Simulation summary

Within LDA on r²SCAN+rVV10 geometries, a T-phase (P42/nmc) HfO2 (100) film with 4 layers of metal ions and vacuum on both sides (indexed on a 3.6 × 3.6 × 5.2 Å cell, bare) (remark: not checked against measurements) is found to have a parent-crystal ΔE vs. bulk monoclinic (P21/c) of 114.6 meV per cation. Within PBEsol on r²SCAN+rVV10 geometries, a free-standing (111) slab of polar orthorhombic (Pca21) Hf0.5Zr0.5O2 with 2 cation layers (polar axis c, Hf and Zr in alternate planes, with 4 × (O replaced by 2 F) on each face per 45 Å² cell) (remark: not checked against measurements) is found to have a parent-crystal ΔE vs. bulk monoclinic (P21/c) of 55.2 meV per cation. a free-standing (110) film of 3 cation layers cut from tetragonal (P42/nmc) ZrO2 (indexed on a 3.6 × 3.6 × 5.2 Å cell, bare) was studied in LDA on r²SCAN+rVV10 geometries (remark: not checked against measurements), where its parent-crystal ΔE vs. bulk monoclinic (P21/c) equals 54.7 meV per cation.